Simulation summary

| crystal | system | method | remark | result |
|---|---|---|---|---|
| monoclinic HfO₂ | vanadium-on-Hf substitution, total magnetization (μB): 2 for q = -1, 3 for q = -2 | r²SCAN | - | mass-weighted displacement ΔQ between the charge states (-1/-2) 2.22 amu^½ Å; largest displacement of an atom between the charge states (-1/-2) 0.22 Å |
| (101) surface of α-cristobalite SiO₂ with a single-silanol density of 4.9 nm⁻² | surface Si atom (bonded to 4 O; 2.9 Å below the surface's top heavy atom; one of 4 alike) | r2SCAN on r2SCAN+rVV10 geometries | - | Bader charge of Si (ground state) 3.23 e; Bader charge of Si (with the core hole, counting its charge) 3.51 e |
| an isolated pair of neutral As and Au atoms | lowest electronic state found, relative to the separate atoms | scalar-relativistic PBE0 | not checked against measurements | interaction energy (1.4 Å apart) 31.03 eV; interaction energy (1.5 Å apart) 18.48 eV; interaction energy (1.6 Å apart) 10.45 eV; interaction energy (1.8 Å apart) 2.057 eV; interaction energy (2 Å apart) -1.173 eV; interaction energy (2.2 Å apart) -2.189 eV |
| loss of F⁻ from C₅F₁₂ on gas-phase electron attachment to leave neutral CF₃CF₂CF₂CF₂CF₂ | parent molecule: perfluoropentane | B2GP-PLYP-D3(BJ)//ωB97X-D3(BJ) | not checked against measurements | thermochemical threshold energy at 0 K 1.82 eV |